First-principles data

BiGaB2O6 (space group C2) by r2SCAN → ε_elec from r2SCAN 3.45
In2Se2S (space group I4_1md) by r2SCAN → ε_elec from r2SCAN 4.93
CuLi2As (space group F-43m) by r2SCAN → ε_elec from r2SCAN 13.06
Cd12Hg5GeSe6S12 (space group P1) by r2SCAN → ε_elec from r2SCAN 6.74
MoNaO3F (space group P2_1/m) by r2SCAN → ε_elec from r2SCAN 3.21
TaGaCs2Se4S (space group C2/m) by r2SCAN → ε_elec from r2SCAN 4.04
InAlSb2 (space group P-4m2) by r2SCAN → ε_elec from r2SCAN 11.98
Al2BeSi34C36 (space group Cm) by r2SCAN → ε_elec from r2SCAN 6.74
Mg5Zn14AlO21H20F19 (space group P1) by r2SCAN → ε_elec from r2SCAN 2.70
MgCsCl3 (space group P6_3/mmc) by r2SCAN → ε_elec from r2SCAN 2.69
AlSi2C2N (space group Cmc2_1) by r2SCAN → ε_elec from r2SCAN 5.76
HfCd2SiO6 (space group P2_1/c) by r2SCAN → ε_elec from r2SCAN 4.44
TaPbO2N (space group P3_1) by r2SCAN → ε_elec from r2SCAN 7.55
MgCd8TeS8 (space group P-31m) by r2SCAN → ε_elec from r2SCAN 8.24
RuTeS (space group P2_13) by r2SCAN → ε_elec from r2SCAN 15.83
orthorhombic CoNdO3 (space group Pnma) by r2SCAN → ε_elec from r2SCAN 9.03
ZnRb2SiH6 (space group P6_3mc) by r2SCAN → ε_elec from r2SCAN 2.62
Sc2TeSe2 (space group Fddd) by r2SCAN → ε_elec from r2SCAN 9.53
La3Ga5SiO14 (space group P3) by r2SCAN → ε_elec from r2SCAN 3.71
HfSi5N8 (space group C2/m) by r2SCAN → ε_elec from r2SCAN 4.54
In2PbSrGe8N14 (space group P1) by r2SCAN → ε_elec from r2SCAN 5.91
HoCuO2 (space group R-3m) by r2SCAN → ε_elec from r2SCAN 4.68
3C-SiC (space group F-43m) by r2SCAN → ε_elec from r2SCAN 6.51; vs expt.: electronic permittivity 6.52 (3C, 300 K)
BeZnSi2As4 (space group I-4) by r2SCAN → ε_elec from r2SCAN 10.30